{"formula": "N₂Sn₂Sr₃", "sg": "No. 11", "xc": "r2SCAN+rVV10", "average atomic basin volume of strontium from Bader analysis [Å3]": 19.9, "average atomic basin volume of tin from Bader analysis [Å3]": 36.8, "average atomic basin volume of nitrogen from Bader analysis [Å3]": 19.7}
{"formula": "AsBaNbO₆", "sg": "No. 149", "xc": "r2SCAN shifted to the HSE06 gap", "ordinary-ray index of refraction at a wavelength of 589 nm": 2.01, "refractive index nc at 589 nm": 1.90}
{"formula": "P₂PuTh", "sg": "No. 166", "xc": "DFT (r2SCAN)", "minimum Pu–P interatomic distance [Å]": 2.89, "minimum Th–P interatomic distance [Å]": 2.92}
{"formula": "CaCu₄Pd", "sg": "No. 216", "xc": "DFT (r2SCAN)", "remark": "metallic, and in good metals electrons carry most of the heat", "Pugh ratio (K/G)": 2.44, "longitudinal wave velocity [km s⁻¹]": 4.77, "transverse sound velocity [km s⁻¹]": 2.45, "vm [km s⁻¹]": 2.75, "Debye temperature TD [K]": 336, "minimum lattice thermal conductivity κ_min [W m⁻¹ K⁻¹]": 0.91}
{"formula": "Ca3Pd2In3Ge", "sg": "P-62m", "xc": "DFT (r2SCAN)", "Ge 4s electron count per atom (filled states)": 1.5, "band center ε_4s − EF of occupied Ge states [eV]": -8.36, "Ge 4p electron count per atom (filled states)": 3.1, "band center ε_4p − EF of occupied Ge states [eV]": -3.06}
{"formula": "Au₂PtSb₂Sn₂", "sg": "No. 12", "xc": "DFT (r2SCAN)", "cell volume per atom [Å³ per atom]": 23.3}
{"formula": "CsH₃Li₂S₃", "sg": "No. 11", "xc": "DFT (r2SCAN)", "mh* along b [m_e]": 2.0, "hole effective mass mh* at 11° to the [101] axis [m_e]": 9.3, "hole effective mass mh* at 8° to the [101̄] axis [m_e]": 12}
{"formula": "Ga₃Rh₄Zr₂", "sg": "No. 12", "xc": "DFT (r2SCAN)", "cell volume per atom [Å³ per atom]": 15.6}
{"formula": "InNa₃O₈P₂", "sg": "No. 14", "xc": "DFT (r2SCAN)", "me*[010] [m_e]": 0.47, "effective electron mass at 12° to the a direction [m_e]": 0.51, "electron mass 12° off the ab-plane normal [m_e]": 0.63}
{"formula": "C₁₂H₁₂Ag₂N₈Zn", "sg": "No. 114", "xc": "r2SCAN+rVV10", "valence-band separation Ev1 − Ev2 [eV]": 0.00}
{"formula": "Cl₆IrKNi", "sg": "No. 149", "xc": "r2SCAN+U+rVV10", "effective density of states in the valence band at 300 K [cm⁻³]": 5.8e+20, "E(VB) − E(VB−1) in the spin channel of the valence-band maximum [eV]": 0.01, "ΔE to VB top of opposite spin [eV]": 0.01}
{"formula": "AgAuBa₂P₂", "sg": "No. 187", "xc": "r2SCAN+rVV10", "absorption cross section per unit volume of a small sphere in water from 400 to 700 nm [μm²/μm³]": 12, "absorption cross section per unit volume of a small sphere in water from 700 to 1350 nm [μm²/μm³]": 1.7}